DFT results

Q: What does DFT (r2SCAN) give for BeSnPSb in Cc?
A: The volume is 23.7 Å³ per atom.